DFT results

When As on Ga's site with added H near the interface of Al2O3 on As-terminated In0.5Ga0.5As(001) (8.3 Å into the In0.5Ga0.5As from interface 1, the upper As-terminated (001) face of In0.5Ga0.5As against Al2O3) is calculated with DFT-HSE06 (remark: one site in one model; one charge is only metastable; the passivant doesn't stay bonded at the defect; this method missed its lab check), the (+1/0) charge transition level above the VBM of In0.5Ga0.5As is 0.79 eV and the (+1/-1) charge transition level above the VBM of In0.5Ga0.5As is 0.71 eV.
When a w-Al0.67Sc0.33N(0001) capacitor (Pt(111) electrodes, shorted, V = 0) (8 cation planes thick, ordered alloy with zigzag chains of the rarer cation, fcc Pt strained to fit the film, abrupt single-domain model, with 1/3 N added for each outermost cation at its top interface, polarized toward the top interface) is calculated with LDA on r2SCAN+rVV10 geometries (remark: not checked against measurements), the out-of-plane electric field E_z inside the film (negative if antiparallel to P) is 1.9 MV/cm.
When the reaction C6H6* → cyclo[CCHCHCHCHCH]* + H* on N/Ti-terminated TiN(100) is calculated with harmonic transition-state theory on rev-vdW-DF2 (remark: this method missed its lab check on barriers), the log₁₀ of the forward rate constant k_f (s⁻¹) at 200 °C is -2.5, the log₁₀ of the forward rate constant k_f (s⁻¹) at 300 °C is 0.1, the log₁₀ of the forward rate constant k_f (s⁻¹) at 400 °C is 1.9, the log10 of the reverse reaction rate per site in s⁻¹ at unit coverages and 300 °C is 8.8 and the log10 γ at 300 °C, γ = reaction probability per gas-surface collision is -10.1.
When SnCdNa2 in P6_3/mmc (r2SCAN lattice parameters and atomic positions) is calculated with r2SCAN + spin-orbit coupling + Boltzmann transport with a constant mean free path (remark: not checked against measurements; its Fermi surface is small, so slight doping could change this greatly), the orbital MR (B ⊥ I, Bλ = 100 T nm, three-axis average) is 3.1 %, the orbital MR (B ⊥ I, Bλ = 1000 T nm, three-axis average) is 180 %, the longitudinal orbital MR ratio [ρ(B) − ρ(0)]/ρ(0) at Bℓ = 100 T nm, three-axis mean is 0.056 % and the longitudinal orbital MR ratio [ρ(B) − ρ(0)]/ρ(0) at Bℓ = 1000 T nm, three-axis mean is 0.79 %.